Computed values

| compound | symmetry | case | functional | remark | result |
|---|---|---|---|---|---|
| AsB2Ta3 | P6_3/mmc, No. 194 | neutral B-on-As antisite defect (B_As), 36-atom cell, from the pure elements | PBEsol | - | ΔE_f 1.71 eV |
| AsIn2Pd3 | Cmc2_1, No. 36 | - | r2SCAN | doubtful: it includes the strain energy of another functional's geometry | E_f -0.49 eV per atom |
| Hg3Zn2Te5 | I-4m2 | (100) surface, 8.9 Å film | r2SCAN | - | electron affinity 4.02 eV |
| Zr5In3 | P63/mcm | neutral O interstitial, 32-atom cell | HSE06 | - | DOS within ~0.4 eV of E_F 0.722 states/eV per atom |
| Ag3Al4Sr2Zn | C222, No. 21 | - | LDA | - | DOS within ~0.4 eV of E_F 0.470 states/eV per atom |
| LaCu10In | Pmmm | neutral Cu vacancy (site 2 of 5), 24-atom cell, from the pure elements | PBEsol | - | ΔE_f 1.40 eV |
| Al3CuNi2 | P4/mmm, No. 123 | - | SevenNet-l3i5 (machine-learned potential) | - | volume 12.5 Å³/atom |
| CNb2Sb(11-20) surface | R-3m, No. 166 | 8.2 Å film | HSE06 | - | calculated energy gap 0.00 eV |
| B2C2Ca(100) surface | I4/mcm, No. 140 | 5.3 Å film | PBEsol | - | ionization potential 4.87 eV |
| Hf3Ru2Ni | P4/mmm | (110) surface, 11.3 Å film | optB86b-vdW | - | DOS within ~0.2 eV of E_F 0.774 states/eV per atom |
| LaNiO3 | R-3c, No. 167 | vanadium substitutional on Ni, 25% V | r²SCAN+rVV10 | - | total magnetic moment per cell 4.999 μ_B; largest local magnetic moment (spin contribution) 1.534 μ_B |
| AgCuGa4 | P4/mmm | - | HSE06 | - | calculated energy gap 0.00 eV |
| PdTlYb | P31m, No. 157 | In substitutional on Tl (In_Tl), 1 in 9 | PET-OMat-S (machine-learned potential) | - | substitutional energy -0.53 eV |
| AlFe4Hf5(110) surface | P4/mmm, No. 123 | 8.8 Å film | PBEsol | - | magnetization M 0.07 μ_B/atom |
| CoCu2Pt(100) surface | I4/mmm, No. 139 | 3.6 Å film | PBEsol+DMFT | - | calculated energy gap 0.00 eV |
| Ba2SeTe(010) surface | Pmmn, No. 59 | 13.5 Å film | PBEsol | - | ionization potential 4.20 eV |